Simulation summary

formula; symmetry; system; theory; net spin on the atom (in its Voronoi cell) [electrons]
monoclinic ZrO2; P21/c; Mo on Zr's site, charge -1, spin 3/2, about C1 symmetry, nucleus: Mo with 6 O at 2.03 to 2.25 Å, part of the defect and with the most spin; DD-PBE0 on HSE06 geometries; 2.420